Simulation summary

aqueous Ge-Si oxidation by CH3CO3H (SiGe cluster model: GeH<sub>2</sub>F-SiH<sub>3</sub>), 3 further explicit waters, etchant at 1 mol/L, multistep oxidation by ωB97M-V/SMD//B3LYP-D4 (remark: this method missed its lab check; the change with temperature is unreliable; ωB97M-V's barriers for Ge and SiGe are far above those from measured etch rates) => Gibbs free energy of activation ΔG‡ at 80 °C for the greatest climb from the reactants or any previously reached minimum 101.9 kJ mol⁻¹, log10 of the pseudo-first-order Eyring rate constant per bond in s⁻¹ at 80 °C and 1 mol/L etchant -2.2
β-silicon nitride, complex formed by a Si antisite on the N site and a C dopant on a N site (SiN–CN), charge -1, spin 1/2, on the N site with 3 Si at a mean 1.73 Å and the N site with 3 Si at a mean 1.73 Å, about C1 symmetry, nucleus: Si with 1 C at 1.95 Å and 3 Si at 2.11 to 2.19 Å, part of the defect, 2.11 Å from the atom with the most spin by HSE06 (remark: this charge is never the stable one; the isotropic part lacks core polarization) => eigenvalue of A(²⁹Si) closest to zero -34.2 MHz, ²⁹Si hyperfine parameter A<sub>2</sub> (principal values ordered by magnitude) -41.7 MHz, ²⁹Si principal hyperfine coupling constant of largest magnitude -64.4 MHz
adsorbate-free monoclinic HfO<sub>2</sub>(-111), band of the rock of CH3 bonded to N (the highest in wavenumber of 3 such; 2 modes per cell) at the reacting site after the step SiMe2(NMe2)2 → SiMe2(NMe2)* + NMe2*, 1.3 nm² cell by r²SCAN+rVV10 (remark: such values missed their lab check in r2SCAN+rVV10; the product may have lower forms) => harmonic wavenumber of the lowest mode in the band 1253 cm⁻¹, position of the band's highest-lying mode in the harmonic approximation 1260 cm⁻¹
silicon (Si) in #227, ordered alloy with S substituting for 1 of 16 Si atoms, neutral Si15S cell of symmetry R3m, in tension along [111], other stresses relaxed by PBEsol (remark: the cell distorts with no load, and only one orientation of that was followed; a metastable form, as the cell has a lower one with no load) => Cauchy stress at 1% tensile strain 1.38 GPa, Cauchy stress at 2.5% tensile strain 3.39 GPa, Cauchy stress at 5% tensile strain 6.57 GPa, Cauchy stress at 7.5% tensile strain 9.45 GPa
amorphous In-Ga-Zn oxide (In:Ga:Zn = 3:1:1), In atom (bonded to 6 O and 1 H; to 6 O without the defect; 2.11 Å from the defect) at an O vacancy with one H 2.8 Å away (charge -1; as H on metal; the missing O was bonded to 3 In; the metals nearest to the vacant site are In at 1.6 Å, In at 1.8 Å, In at 2.3 Å, In at 3.2 Å and Ga at 3.6 Å) by LAK on r²SCAN geometries (remark: such values missed their lab check, which had only other elements; a learned potential made the glass; it may ionize in a larger cell; metals trap two of the electrons, and in HSE06 such forms are almost never as stable as charge +1) => C_Q(¹¹⁵In) 199 MHz
wurtzite AlN in P63mc, Y on Al's site next to interstitial N, charge 0, spin 1/2, about Cs symmetry, nucleus: Y with 6 N at 2.16 to 2.86 Å, part of the defect, 2.28 Å from the atom with the most spin by DD-PBE0 on HSE06 geometries => spin density integrated over the atom's Voronoi cell 0.046 electrons
V_O with NH added near the interface of m-HfO<sub>2</sub>(001) on a-SiO<sub>2</sub>, 2.0 Å into the amorphous SiO2 from interface 1 by HSE06 (remark: one site in one model) => net spin moment, q = +4 0.00 μB
melt-quenched amorphous InGaZnO<sub>4</sub> (quench rate 3 K/ps), O atom (of those within 4 Å) whose 1s level changes most at an O vacancy (charge 0) by r²SCAN with a full core hole (remark: such values missed their lab check; a learned potential made the glass; some sites may ionize in a larger cell; some sites include a lasting rearrangement of the glass) => O K-edge XANES onset energy shift with respect to the same atom in the defect-free host, averaged over the 5 sites where the absorber is bonded to 1 In and 2 Ga -0.32 eV, O K-edge XAS onset shift versus the same atom in the defect-free cell, averaged over 6 sites with 1 In, 1 Ga and 1 Zn neighbours -0.43 eV, ⟨ΔE<sub>centroid</sub>⟩ (O K-edge XAS, same atom with defect minus without, mean over 31 sites) -0.04 eV, defect-induced shift of the O K-edge XAS centroid for the same atom (lowest of 31 sites) -0.39 eV, change in centroid energy of an atom's O K-edge absorption on introducing the defect, highest of 31 sites 0.39 eV
N on Si's site near the interface of pseudomorphic Si0.75Ge0.25 on Si(001), 3.1 Å into the Si0.75Ge0.25 from interface 1, at a site bonded to 4 Si by TASK (remark: one site in one model; one charge is only metastable; the same calculation in HSE06 missed its lab check) => thermodynamic charge-state transition energy (+1/0) from the valence band top of Si<sub>0.75</sub>Ge<sub>0.25</sub> -0.17 eV
OH-terminated α-cristobalite SiO<sub>2</sub>(101) with 4.9 single Si-OH groups per nm², band of the O-H stretch of weakly hydrogen-bonded OH bonded to Si (one mode per cell) at the reacting site before the step O-HfCl3* + iPrOH → O-HfCl2(OiPr)* + HCl (earlier: HfCl4 binds at O-H and loses Cl as HCl), 1.6 nm² cell by r²SCAN+rVV10 (remark: such values missed their lab check in r2SCAN+rVV10; rough for a hydrogen-bonded group) => anharmonicity-corrected wavenumber (Morse model) 3591 cm⁻¹
WO<sub>3</sub> in the amorphous state, reaction W-O + HCl → W-Cl + H-O of one molecule with one W-O bond, at one 1.81 Å bond picked as typical, with the attacked W bonded to 4 O, and the leaving O to 2 W at an angle of 124° to the bond by r²SCAN+rVV10 (remark: a learned potential made the glass; its cells are open ones, with large voids) => ZPVE contribution to the reactant-complex energy (w.r.t. the infinitely separated molecule and glass) 0.05 eV
amorphous oxide of Ga and Zn in the atomic ratio 2:1, O atom (neighbours Ga at 1.86 Å (which has 4 O), Ga at 1.87 Å (4 O), Ga at 1.88 Å (4 O)), defect-free, quenched sample 8, 1 eV broadening, energy scale calibrated to ZnO's measured peak by r²SCAN with a full core hole (remark: not checked against measurements; a learned potential made the glass) => O K-edge XANES peak height (absolute cross section, peak 1 of 3) 1.22 Mb, O K-edge absorption cross section at the 2nd of 3 peaks 1.17 Mb, O K-edge NEXAFS cross section at the 3rd of 3 maxima 0.42 Mb
zircon (ZrSiO<sub>4</sub>), complex formed by the H interstitial and a vacancy on the O sublattice (H<sub>i</sub>–V<sub>O</sub>), charge -2, spin 1/2, about C1 symmetry, nucleus: H with 2 Zr at 1.87 to 2.02 Å, 1 Si at 2.01 Å and 1 O at 2.12 Å, part of the defect, 1.87 Å from the atom with the most spin by PBEsol on HSE06 geometries => isotropic hyperfine constant a of the ¹H nucleus -9.79 MHz, T(¹H) (A∥ = A<sub>iso</sub> + 2T) -5.46 MHz, spin density integrated over the atom's Voronoi cell 0.105 electrons
hexagonal lanthanum oxide, complex formed by a vacancy on the O sublattice and a Si dopant on a La site (VO–SiLa), charge 0, spin 1/2, on the O site with 4 La at a mean 2.39 Å, about Cs symmetry, nucleus: O with 4 La at 2.33 to 2.43 Å, 2.43 Å from the atom with the most spin, mean of 2 alike by r²SCAN on HSE06 geometries (remark: this charge is never the stable one) => e²qQ/h for ¹⁷O 0.90 MHz, spin density integrated over the atom's Voronoi cell 0.073 electrons
reconstructed F-terminated amorphous Al<sub>2</sub>O<sub>3</sub>, one impact of a neutral 35 eV Ar atom, incident along the normal, aimed at a point 0.1 Å from the highest atom, which is F, on a line that passes 0.07 Å from F 1.3 Å above the top and 0.98 Å from Al at the top, slab at 0 K, at the moment of the greatest force on the projectile by r²SCAN+rVV10 on r²SCAN geometries (remark: not checked against measurements; one trajectory, not a mean; a learned potential made the glass) => relative potential energy (reference: substrate at rest, projectile far from the surface) 13.79 eV
aqueous-phase hydrolysis of the Hf-O linkage by water in the Hf(OH)<sub>3</sub>-OHf(OH)<sub>3</sub> cluster representing HfO<sub>2</sub>, 4 further explicit waters, in pure water, hydrolysis by ωB97M-V/SMD//B3LYP-D4 (remark: this method missed its lab check; the change with temperature is unreliable; the metal has fewer neighbors than in many solids, so may react far more easily than its film; the metal may hold too few waters; ωB97M-V's barriers on metals are below measured ones; forms with a further bridge, which can be much lower, were left out) => Gibbs free energy of activation ΔG‡ at 80 °C for the greatest climb from the reactants or any previously reached minimum 57.7 kJ mol⁻¹, log10(k<sub>Eyring</sub>/s⁻¹) per bond at 80 °C in pure water 4.3, Gibbs free energy of activation ΔG‡ at 160 °C for the greatest climb from the reactants or any previously reached minimum 59.0 kJ mol⁻¹, log10(k<sub>Eyring</sub>/s⁻¹) per bond at 160 °C in pure water 5.8